Calculated properties

We ran r²SCAN on an O vacancy (charge +1; the missing O was bonded to 2 In and 1 Ga; nearest metals In at 1.9 Å, In at 2.2 Å, Ga at 2.9 Å, Ga at 3.2 Å and Zn at 3.2 Å) in low-density amorphous structure of InGaZnO4 at 5.53 grams per cubic centimetre (remark: not checked against measurements; a learned potential made the glass; this form is never the stable one in HSE06) and found that its standard deviation of the whole ESR pattern from In, Ga and H hyperfine splittings is 306.8 mT, its standard deviation of the whole ESR pattern from In, Ga and H hyperfine splittings (without the nucleus that adds most) is 164.9 mT and its participation ratio of the spin (as a share of a cell of about 170 atoms) is 0.052.
We ran HSE06 on r²SCAN geometries on interstitial H (charge 0; as H on metal; nearest metals Zn at 1.6 Å, Zn at 2.1 Å, Zn at 2.8 Å, Zn at 3.2 Å and In at 3.3 Å) in amorphous indium gallium zinc oxide with an atomic ratio of In:Ga:Zn = 1:1:2 (remark: not checked against measurements; a learned potential made the glass; the structure isn't a minimum in HSE06; this form is never the stable one in HSE06) and found that its standard deviation of the whole ESR pattern from In, Ga and H hyperfine splittings is 16.1 mT, its standard deviation of the whole ESR pattern from In, Ga and H hyperfine splittings (without the nucleus that adds most) is 4.6 mT and its participation ratio of the spin (as a share of a cell of about 160 atoms) is 0.036.
When an O vacancy (charge +1; the missing O was bonded to 3 In and 1 Ga; nearest metals Ga at 1.5 Å, In at 1.9 Å, In at 2.3 Å, In at 2.9 Å and Ga at 3.7 Å) in amorphous indium gallium zinc oxide with an atomic ratio of In:Ga:Zn = 3:2:1 is calculated with HSE06 on r²SCAN geometries (remark: not checked against measurements; a learned potential made the glass; this form is never the stable one in HSE06), the standard deviation of the whole ESR pattern from In, Ga and H hyperfine splittings is 95.5 mT, the standard deviation of the whole ESR pattern from In, Ga and H hyperfine splittings (without the nucleus that adds most) is 37.9 mT and the participation ratio of the spin (as a share of a cell of about 170 atoms) is 0.051.
When an O vacancy (charge +1; the missing O was bonded to 2 Ga and 1 Zn; nearest metals Ga at 1.8 Å, Ga at 2.1 Å, Zn at 2.4 Å, Ga at 2.8 Å and Ga at 3.2 Å) in amorphous Ga-Zn oxide (Ga:Zn = 5:1) is calculated with HSE06 on r²SCAN geometries (remark: not checked against measurements; a learned potential made the glass; this form is never the stable one in HSE06), the standard deviation of the whole ESR pattern from In, Ga and H hyperfine splittings is 104.4 mT, the standard deviation of the whole ESR pattern from In, Ga and H hyperfine splittings (without the nucleus that adds most) is 11.2 mT and the participation ratio of the spin (as a share of a cell of about 170 atoms) is 0.034.
We ran HSE06 on r²SCAN geometries on interstitial H (charge 0; as H on metal; nearest metals Zn at 1.7 Å, In at 2.1 Å, Zn at 2.4 Å, Zn at 2.9 Å and In at 3.0 Å) in amorphous In-Zn oxide (In:Zn = 1:1) (remark: not checked against measurements; a learned potential made the glass; the structure isn't a minimum in HSE06; this form is never the stable one in HSE06) and found that its standard deviation of the whole ESR pattern from In, Ga and H hyperfine splittings is 29.7 mT, its standard deviation of the whole ESR pattern from In, Ga and H hyperfine splittings (without the nucleus that adds most) is 16.6 mT and its participation ratio of the spin (as a share of a cell of about 160 atoms) is 0.042.
We ran HSE06 on r²SCAN geometries on an O vacancy (charge +1; the missing O was bonded to 2 Ga and 1 Zn; nearest metals Ga at 1.7 Å, Zn at 2.9 Å, Ga at 3.0 Å, Ga at 3.1 Å and Ga at 3.3 Å) in amorphous indium gallium zinc oxide with an atomic ratio of In:Ga:Zn = 1:3:2 (remark: not checked against measurements; a learned potential made the glass; this form is never the stable one in HSE06) and found that its standard deviation of the whole ESR pattern from In, Ga and H hyperfine splittings is 125.4 mT, its standard deviation of the whole ESR pattern from In, Ga and H hyperfine splittings (without the nucleus that adds most) is 24.7 mT and its participation ratio of the spin (as a share of a cell of about 170 atoms) is 0.020.
We ran r²SCAN on interstitial H (charge 0; as unbonded H; nearest metals Ga at 2.4 Å, Ga at 2.7 Å, Ga at 2.8 Å, Ga at 2.9 Å and Ga at 3.0 Å) in amorphous Ga2O3 (remark: not checked against measurements; a learned potential made the glass; this form is never the stable one in HSE06) and found that its standard deviation of the whole ESR pattern from In, Ga and H hyperfine splittings is 24.1 mT, its standard deviation of the whole ESR pattern from In, Ga and H hyperfine splittings (without the nucleus that adds most) is 2.6 mT and its participation ratio of the spin (as a share of a cell of about 180 atoms) is 0.015.
We ran LAK on r²SCAN geometries on an O vacancy (charge +1; the missing O was bonded to 3 In; nearest metals In at 2.0 Å, In at 2.0 Å, In at 2.2 Å, Ga at 3.5 Å and Zn at 3.7 Å) in amorphous indium gallium zinc oxide with an atomic ratio of In:Ga:Zn = 3:1:2 (remark: not checked against measurements; a learned potential made the glass; this form is never the stable one in HSE06) and found that its standard deviation of the whole ESR pattern from In, Ga and H hyperfine splittings is 194.4 mT, its standard deviation of the whole ESR pattern from In, Ga and H hyperfine splittings (without the nucleus that adds most) is 82.0 mT and its participation ratio of the spin (as a share of a cell of about 170 atoms) is 0.077.